First-principles data

YAuSnS3 (Cmcm), +0.75% biaxial strain in the (001) plane | DFT (r2SCAN) | lattice constant a: 4.079 Å | b: 14.26 Å | length of lattice vector c: 10.18 Å | mass per unit volume: 5.622 g/cm^3 | mean nearest-neighbor separation: 2.519 Å | d_min(Au–first shell): 2.327 Å
BaOsF6 (R-3m) | DFT-PBEsol | lattice constant a: 7.484 Å | length of lattice vector c: 7.218 Å | mass per unit volume: 6.282 g/cm^3 | mean nearest-neighbor separation: 2.050 Å